{"formula": "interstitial oxygen impurity just beneath the (100) face of palladium", "case": "1.6 O atoms/nm², most stable site up to 2.15 Å deep", "xc": "rev-vdW-DF2", "remark": "this method missed its lab check on pure metals", "absorption energy (O referenced to gas-phase H₂O − H₂, negative = exothermic) [eV]": 2.22, "ΔE relative to on-surface O [eV]": 1.29}